At the r2SCAN+SOC level, triclinic In$_{7}$PbO$_{12}$ (space group P1, triclinic) (intermediate pair) (remark: doubtful: it includes the strain energy of another functional's geometry) shows an E(pair) − E(isolated defects) of -0.474 eV.